Computed values

Within MACE-MPA-0 (machine-learned potential), intermetallic Ni3Au3Sn2 [Pmm2, #25] is found to have a formation energy per atom of -0.01 eV atom⁻¹.

Within PBE, In2GeSiO7 [Cm] is found to have a formation energy per atom of -1.90 eV atom⁻¹.